compound; space group; theory; result
Cs2Ag2CdCl6; R-3m; r2SCAN+rVV10; "electron effective mass in the ab plane 0.28 m₀; effective electron mass in the c direction 0.39 m₀"
KLuFeO3; Cmcm; r2SCAN+U; "electron m* (∥ a) 0.56 m₀; electron m* (∥ b) 0.60 m₀; effective electron mass in the c direction 0.80 m₀"
Cs3CaGe2Br9; P-3m1; r2SCAN+rVV10; "electron effective mass in the ab plane 0.41 m₀; effective electron mass in the c direction 0.60 m₀"
CsRbHCl; R3m; r2SCAN+rVV10; "electron effective mass in the ab plane 0.52 m₀; effective electron mass in the c direction 0.57 m₀"
Sr2ZnInO5; Cmc21; DFT (r2SCAN); "electron m* (∥ b) 2.7 m₀; effective electron mass in the c direction 3.2 m₀; electron m* (∥ a) 8.1 m₀"
K2ReI6 (potassium hexaiodorhenate); P21/c; r2SCAN+rVV10; "electron m* (∥ b) 0.98 m₀; electron m* (∥ a) 1.1 m₀"
K2Mg(SeO4)2·6H2O; P21/c; DFT (r2SCAN); "electron m* (∥ a) 0.61 m₀; m_e* (⊥ ab) 0.66 m₀; electron m* (∥ b) 0.67 m₀"
Rb2MnFeH6; P-3m1; DFT (r2SCAN); "electron effective mass in the ab plane 1.9 m₀; effective electron mass in the c direction 0.57 m₀"
Ba5(O2)(PO4)3; P63/m; DFT (r2SCAN); effective electron mass in the c direction 24 m₀
K2NpSbSe4; P2/m; r2SCAN+rVV10; "electron m* (∥ b) 0.17 m₀; effective mass of conduction electrons along a direction inclined 4° to the reciprocal lattice vector a* 0.54 m₀; electron effective mass along a direction 4° from [001] 0.86 m₀"
Tl3Cd2VF9; P-3m1; r2SCAN+U; "electron effective mass in the ab plane 0.55 m₀; effective electron mass in the c direction 0.52 m₀"
LiZnAcF6; P312; DFT (r2SCAN); "electron effective mass in the ab plane 0.52 m₀; effective electron mass in the c direction 0.51 m₀"
Pr(SO4)(OH); P21/c; DFT (r2SCAN); "electron effective mass in a direction tilted 15 degrees from the perpendicular to the ab plane 1.4 m₀; effective electron mass at 15° to the a direction 2.4 m₀; electron m* (∥ b) 12 m₀"
Rb2SiTe2Se; C2/m; r2SCAN+rVV10; "electron mass 16° off the [101] direction 0.69 m₀; electron m* (∥ b) 0.76 m₀; electron mass 6° off the [10−1] direction 1.7 m₀"
BeInF5; C2/c; DFT (r2SCAN); "electron mass 5° off the [101] direction 0.60 m₀; electron mass 6° off the [10−1] direction 0.65 m₀; electron m* (∥ b) 0.79 m₀"
C14H12N2O4SZn; P-1; r2SCAN+rVV10; "electron mass 4° off the [110] direction 2.4 m₀; electron mass 3° off the [1−10] direction 4.1 m₀"
Ba3Bi2O6; I4/mmm; DFT (r2SCAN); "electron effective mass in the ab plane 0.43 m₀; effective electron mass in the c direction 14 m₀"
BaSrMgSe3; Pnma; r2SCAN+rVV10; "electron m* (∥ b) 0.34 m₀; electron m* (∥ a) 0.46 m₀; effective electron mass in the c direction 0.67 m₀"
Ti9SnO20; C2/m; DFT (r2SCAN); "electron m* (∥ b) 1.5 m₀; electron effective mass in a direction tilted 29 degrees from the perpendicular to the ab plane 2.2 m₀; electron mass 2° off the [10−1] direction 3.8 m₀"
Cu2NiF6; C2/m; r2SCAN+U; "electron m* (∥ b) 2.2 m₀; electron mass 21° off the [101] direction 2.2 m₀; electron mass 10° off the [10−1] direction 19 m₀"
Rb4KTl3Cl8; R-3m; r2SCAN+rVV10; "electron effective mass in the ab plane 0.51 m₀; effective electron mass in the c direction 0.81 m₀"
Na4DyEr3Se8; R-3m; r2SCAN+rVV10; "electron effective mass in the ab plane 0.45 m₀; effective electron mass in the c direction 0.69 m₀"
EuAl3(BO3)4 (europium aluminum borate); C2; DFT (r2SCAN); "electron m* (∥ a) 16 m₀; electron m* (∥ b) 37 m₀"
Sn2S3 (tin sesquisulfide); P21/m; r2SCAN+rVV10; "effective mass of conduction electrons along a direction inclined 13° to the reciprocal lattice vector a* 0.37 m₀; electron m* (∥ b) 0.44 m₀; electron effective mass along a direction 13° from [001] 0.74 m₀"
(PH4)(HI2); Cm; r2SCAN+rVV10; "electron mass 19° off the [101] direction 0.34 m₀; electron effective mass along a direction 26° from [001] 1.4 m₀; electron m* (∥ b) 1.8 m₀"
MnIBr; P21/c; r2SCAN+U+rVV10; "effective electron mass in the c direction 0.92 m₀; electron m* (∥ b) 0.98 m₀"
CaLaFeVO6; P1; r2SCAN+U; "electron mass 3° off the [1−10] direction 1.7 m₀; electron mass 3° off the [110] direction 3.1 m₀; m_e* (⊥ ab) 13 m₀"
ErY3S6; R-3; r2SCAN+rVV10; "electron effective mass in the ab plane 2.7 m₀; effective electron mass in the c direction 1.0 m₀"
Ba2MgSe3; Pnma; r2SCAN+rVV10; "electron m* (∥ b) 0.34 m₀; electron m* (∥ a) 0.50 m₀; effective electron mass in the c direction 0.67 m₀"
YPO4 (yttrium phosphate); Cmcm; DFT (r2SCAN); "effective electron mass in the c direction 1.4 m₀; electron m* (∥ a) 2.0 m₀; electron m* (∥ b) 13 m₀"
CdSnP14; Pnma; DFT (r2SCAN); "electron m* (∥ b) 0.58 m₀; effective electron mass in the c direction 1.8 m₀; electron m* (∥ a) 4.1 m₀"
SmLuS3; Cmcm; DFT (r2SCAN); "electron m* (∥ a) 0.38 m₀; effective electron mass in the c direction 0.68 m₀; electron m* (∥ b) 0.72 m₀"